## Mn6SnBi [P-6m2], -1% biaxial strain in the (11-20) plane
PBE results
net magnetization: 1.3 Bohr magnetons per atom

## RbFeHfF7 [Cmcm]
PBE+U results
net magnetization: 0.4 Bohr magnetons per atom